We ran r²SCAN+rVV10 on Mo2Sb3P2 [P1] and found that its volume is 21.7 Å³ per atom. We ran r²SCAN on Co4Ni5 [I4/mmm] and found that its volume is 10.6 Å³ per atom. We ran r²SCAN+rVV10 on Sn2NbTe6 [P1] and found that its mass density is 6.69 g/cc, its decomposition energy ΔEd (compound minus competing phases) is 91 meV per atom, its E_coh per atom is 3.44 eV/atom and its electronic DOS g(EF) is 0.22 per eV per atom. When MgOs2O6 (110) [P42/mnm] is calculated with r²SCAN, the work function Φ is 5.74 eV. When GeSb2Se5 [P21/m] is calculated with HSE06+D3, the volume is 26.4 Å³ per atom. We ran r²SCAN on Co2CrGe [P63/mmc] and found that its mass density is 8.03 g/cc, its decomposition energy ΔEd (compound minus competing phases) is 196 meV per atom, its E_coh per atom is 4.11 eV/atom and its electronic DOS g(EF) is 0.86 per eV per atom. We ran r²SCAN on Ca2C2Te [R-3m] and found that its mass density is 3.35 g/cc, its decomposition energy ΔEd (compound minus competing phases) is 166 meV per atom and its E_coh per atom is 5.08 eV/atom. When the (001) surface of Mn2FeRu [I4/mmm] is calculated with r²SCAN, the E_surf is 2.35 J m-2.